Crystal; Space group; Theory; Product of resistivity and electron mean free path along the least favourable axis [×10⁻¹⁶ Ω m²]; Degree of spin polarization of the current [%]
Zr4CoGe; P4/mcc; DFT-r2SCAN; 24.9; 3